Computed values

With rev-vdW-DF2, we obtain for GeBi6Te10 (R-3m, No. 166) (-3.6% biaxial strain in the (0001) plane, other dimensions held) a computed band gap of 0.21 eV. With HSEsol, we obtain for Sr2NaO2I (R-3m, No. 166) a computed band gap of 2.28 eV. With RS-DDH, we obtain for C22H25Br2NO2S2Pb (P-1, No. 2) a computed band gap of 3.53 eV. With HSE, we obtain for Hf2V3Rh (R-3m, No. 166) a computed band gap of 0.00 eV. Calculations on PdGeF6 (R-3m, No. 166) with GGA-PBEsol yield a computed band gap of 1.00 eV. With PBEsol+U, we obtain for KZnN3O6 (R3) a computed band gap of 2.19 eV. With HSE, we obtain for B6NP4As (P3m1) a computed band gap of 1.10 eV. With r2SCAN+D3(BJ), we obtain for C6H8Cl6Cu2N4 (P-1, No. 2) (remark: not the ground state) a computed band gap of 0.84 eV. Calculations on C4N5Se3 (P-1, No. 2) (on the lattice of C4N5S3) with HSE06+D3(BJ) yield a computed band gap of 0.00 eV. Calculations on KNaBeGeCl6 (R3, No. 146) (-2% biaxial strain in the (0001) plane) with HSE yield a computed band gap of 5.35 eV. Calculations on Lu3CuSnSe7 (P6_3, No. 173) with CAM-B3LYP yield a computed band gap of 4.63 eV. Calculations on Ac2HfN2Te2 (I4/mmm) with HSE yield a computed band gap of 1.51 eV. With HSE, we obtain for Y2ScAlN4 (C2/m) a computed band gap of 1.28 eV. Calculations on L12 TiIr3 (Pm-3m, No. 221) (at 6 GPa) with GGA-PBEsol yield a computed band gap of 0.00 eV. Calculations on In3Al3S2Te4 (Cm) (on the lattice of In3Ga3S2Te4) with HSE06+D3(BJ) yield a computed band gap of 1.86 eV. With BEEF-vdW, we obtain for CaScSeS (R3m) (on the lattice of CaYSeS) a computed band gap of 0.00 eV. With LDA, we obtain for MgAgAlSe3 (Cm, No. 8) (-3% uniaxial strain along [010]) a computed band gap of 0.63 eV. Calculations on CdS2O7 (P-1) with AM05 yield a computed band gap of 4.30 eV. With r2SCAN+D3(BJ), we obtain for CS14 (R-3m, No. 166) a computed band gap of 2.57 eV. With HSE, we obtain for IrSbTe (P2_13, No. 198) (+2% biaxial strain in the (111) plane) a computed band gap of 1.15 eV. With GGA-PBEsol, we obtain for Pt7Pd (Fm-3m, No. 225) (+2.25% biaxial strain in the (001) plane) a computed band gap of 0.00 eV. With HSE, we obtain for InAl5PAs5 (P3m1) a computed band gap of 1.74 eV. Calculations on Sc2AuAl (P4/mmm) with r²SCAN yield a computed band gap of 0.00 eV. With HSE, we obtain for PbGeSi3 (Imm2, No. 44) (on the lattice of SnGeSi3) a computed band gap of 0.37 eV. With evGW0@PBEsol, we obtain for In2Ga3AlAs6 (C222, No. 21) (-1.5% biaxial strain in the (001) plane) a computed band gap of 1.09 eV. With LDA, we obtain for NaBeSb (P4/nmm, No. 129) (on the lattice of NaBeAs) a computed band gap of 0.37 eV. With HSE, we obtain for Ag2ZnSnSe3Te (Cm, No. 8) a computed band gap of 0.59 eV. With PBEsol+SOC, we obtain for Gd2CN2O2 (P-3m1, No. 164) a computed band gap of 2.70 eV. Calculations on CuMn3Ag2 (Pm, No. 6) with PBEsol+DMFT yield a computed band gap of 0.00 eV. With HSE, we obtain for Mg2ZrSiO6 (R3, No. 146) a computed band gap of 6.37 eV. Calculations on Cu2ZnGaTe4 (Fmm2) with HSE yield a computed band gap of 0.00 eV. With vdW-DF3-opt1, we obtain for Sr2Mg2ZnHg3Si4 (Cm) a computed band gap of 0.00 eV.